{"formula": "MoWCSi", "sg": "P3m1", "xc": "MACE-MPA-0 (machine-learned potential)", "B0 [GPa]": 232}
{"formula": "TiMo", "sg": "Pm-3m", "xc": "r²SCAN", "B0 [GPa]": 181}